Computed values

Within HSE06, RbKNaCuF6 in F-43m is found to have a calculated bandgap of 3.6 eV.
Within rSCAN, AlGaN2 in P3m1 is found to have a calculated bandgap of 3.3 eV.
Within HSE06, K2Hg2AsSb in P3m1 is found to have a calculated bandgap of 0.0 eV.
The (111) face of L12-ordered CoPt3 (6.6 Å film) was studied in HSE06, where its calculated bandgap equals 0.0 eV.
Al2O3 (aluminum oxide) in C2/c was studied in sX-LDA, where its calculated bandgap equals 6.2 eV. In the lab, Al2O3 (phase not stated) shows a band gap of 9.0 eV.
Within HISS, Ti4TaAl5 in P4/mmm is found to have a calculated bandgap of 0.0 eV.
The (100) face of Rb2MgCl2Br2 in I4/mmm (12.5 Å film) was studied in r2SCAN, where its calculated bandgap equals 4.5 eV.
Within PBEsol, the (110) face of Mg3Au2Zn in P4/mmm (11.7 Å film) is found to have a calculated bandgap of 0.0 eV.